Computed values

NiSn3Ge8Te12 (space group P1); r2SCAN+rVV10; maximum local moment m_max: 1.20 μ_B; saturation magnetic polarisation Js: 0.00 T; magnitude of the spin polarisation of the Fermi-level density of states: 0.00 %; energy by which FM order is favored over the best competing order: -5 meV per magnetic atom
BaY2NiO5 (space group Immm); r2SCAN meta-GGA; magnetic moment: 0.0 μB/atom
hcp elemental iron, H interstitial (H_i); r2SCAN meta-GGA; binding energy of a single interstitial H atom: 0.11 eV; change in cell volume induced by one extra hydrogen atom: 1.3 Å^3; net spin moment change of the simulation cell after inserting one hydrogen atom: -0.53 μ_B; decrease in total magnetic moment on adding one H atom: 0.53 μ_B
Mn2Co3Al(10-12) slab (space group P-3m1), slab: large; RPBE; energy of hydrogen adsorption with the revised Perdew–Burke–Ernzerhof (RPBE) functional: -0.73 eV; energy of chlorine adsorption with the revised Perdew–Burke–Ernzerhof (RPBE) functional: -1.64 eV; RPBE adsorption energy of H relative to that of Cl: 0.91 eV